Calculated properties

formula & space group & case & method & remark & result \\
\hline
Lu$_{10}$PN & P2/m & - & AM05 & - & D(E) averaged from about 0.4 eV below to about 0.4 eV above E$_F$ 1.021 states/eV per atom \\
Ruddlesden-Popper Sr$_3$Fe$_2$O$_6$ & - & - & BEEF-vdW & not the ground state & D(E) averaged from about 0.4 eV below to about 0.4 eV above E$_F$ 0.414 states/eV per atom; spin polarization around the Fermi energy -71.74 %; maximum local spin moment 3.494 μ_B \\
Mg2CoZn2Cu & C2/m & - & HISS & - & D(E) averaged from about 0.4 eV below to about 0.4 eV above E$_F$ 0.310 states/eV per atom; G$_{Hill}$ 47.42 GPa; Hill-averaged Young's modulus 122.0 GPa; highest phonon frequency at q = 0 for the cell used in the calculation 310.1 cm-1; E$_{mix}$ (ref. Mg$_2$CoZn$_3$ and Mg$_2$CoCu$_3$, both R$\bar{3}$m) -40.71 meV atom⁻¹; ν$_H$ 0.286 \\
SnGeMoSiO$_6$ & R3 & - & PBEsol+SOC & - & D(E) averaged from about 0.4 eV below to about 0.4 eV above E$_F$ 0.322 states/eV per atom; maximum local spin moment 1.592 μ_B; maximum magnitude of the site-projected orbital moment 0.084 μ_B \\
Lu$_3$ScB$_8$ & P6/mmm & - & rev-vdW-DF2 & - & D(E) averaged from about 0.4 eV below to about 0.4 eV above E$_F$ 0.288 states/eV per atom \\
BaCaV$_2$Ni$_2$Sb$_4$ & C222 & - & AM05 & - & D(E) averaged from about 0.4 eV below to about 0.4 eV above E$_F$ 0.711 states/eV per atom; spin polarization around the Fermi energy 32.96 %; maximum local spin moment 1.409 μ_B \\
Pb$_3$SiGe$_8$ & P1 & - & AM05 & - & D(E) averaged from about 0.4 eV below to about 0.4 eV above E$_F$ 0.101 states/eV per atom \\
Ti$_3$VC$_2$ & R$\bar{3}$m & with the lattice vectors of Ti$_3$TaC$_2$ & N12 & - & D(E) averaged from about 0.4 eV below to about 0.4 eV above E$_F$ 0.750 states/eV per atom \\